Computed values

compound	symmetry	theory	range-separation parameter of the model dielectric function [Å⁻¹]
BaAl₂O₄	P6₃/mcm	a fit to the RPA's screening (on r²SCAN's bands)	1.36